First-principles data

formula; space group; theory; density of states within about 0.4 eV of the Fermi level [states/eV per atom]
Ca3YPt4; I4/mmm; PBEsol; 0.311